As measured, CdSiAs2 (I-42d) has a band gap of 1.6 eV (chalcopyrite, 298 K). We ran HSE06, with r2SCAN's spin-orbit correction on chalcopyrite cadmium silicon arsenide and found that its calculated band gap in the cell is 1.64 eV.
When Bi2CdO5 (Pbca) (light: 638, lifetime: 1, gap: G0W0, bands: semilocal) is calculated with a photovoltaic cell's simulation (drift-diffusion, with G0W0's gap and AMSET on r2SCAN's bands), the cell efficiency under the laser at 638 nm is 17.6 %, the open-circuit voltage under the laser at 638 nm is 1.12 V, the short-circuit current per watt under the laser at 638 nm is 270 mA/W and the fill factor under the laser at 638 nm is 58 %.
When Mn3FeGe2 (Amm2) (double counting: fixed, bands: pbesol, kelvin: 600) is calculated with PBEsol+DMFT at 600 K with a fixed double counting, paramagnetic, the paramagnet's gap by DMFT is 0.0 eV, the paramagnet's largest lasting local moment along one axis by DMFT is 3.28 μB and the largest instantaneous local moment along one axis by DMFT is 3.49 μB.
We ran DFT (r2SCAN) on the (010) face of NaCuS2 (Pnnm) and found that its surface energy is 0.25 J/m².
We ran DFT-PBEsol on Zr5Pb3O (P63/mcm) and found that its formation energy is -0.86 eV per atom.
We ran DFT (r2SCAN) on V4Zn5 (I4/mmm) and found that its bulk modulus is 113 GPa.
When Y2CuS (Cmcm) is calculated with the RPA on the bulk modulus (on r2SCAN's orbitals), the bulk modulus by the RPA is 92.9 GPa.
We ran DFT (r2SCAN) on the (100) face of L10 NiPt and found that its work function is 4.80 eV.